According to MS1, La2Ni4CuSi3 (P-4m2, No. 115) ((110) in-plane biaxial strain of -1.5%) has a reflectivity at 589 nm of 54.95 %, an index of refraction n for 589 nm light of 2.503, an extinction coefficient κ (λ = 589 nm) of 3.154, an index of refraction n for 193 nm light of 1.605 and an extinction coefficient κ (λ = 193 nm) of 2.052.
According to r2SCAN, Ir3Ni2Cu (P3m1) has an E_form of 0.1 eV atom⁻¹.
According to PBEsol, Au5In (R32, No. 155) (remark: without LO-TO splitting) has a top zone-centre optical mode of 144 cm⁻¹.
According to PBEsol+DMFT, anti-CdI2-type Ti2O (under +4.5% shear between [0001] and [1-100]) has a maximum PM-phase persistent d-shell moment of 0.059 μB, a maximum short-time (τ = 0) d-shell moment of 1.575 μB and a mass enhancement factor of 1.221.
At the PBEsol level, BaMn2PSb (I4mm) (spins alternating (110) planes) shows a spin polarisation near the Fermi level of -22.59 %, a maximum site-projected spin moment of 2.673 μB and a ΔE vs. FM start of 66.28 meV per Mn atom.
According to r²SCAN+SOC, Ti6CuTe2 (P-62m) (on the lattice of Zr6CuTe2) has a DOS within ~0.2 eV of EF of 0.848 states/eV per atom.
At the PBEsol level, Ir5Ni2Si2Ge2 (P3m1, No. 156) shows a V/N of 14 Å^3/atom.
At the PBEsol level, InGaSTe (Ima2, No. 46) shows a V/N of 26 Å^3/atom.
At the RPA@r²SCAN level, LaHfPO6 (P312, No. 149) shows an E_form of -3.1 eV atom⁻¹.
According to rev-vdW-DF2, TaMo2W3Al2 (C2, No. 5) (-1.5% (001) biaxial strain, out-of-plane dimension fixed) has a DOS within ~0.2 eV of EF of 0.294 states/eV per atom.
At the r²SCAN+rVV10 level, Mn3Pt12Cu (P4/mmm) shows a net magnetization of 0.8 Bohr magnetons per atom.
At the r²SCAN-L level, Ni6PdCo (P4/mmm, No. 123) shows a net magnetization of 0.7 Bohr magnetons per atom.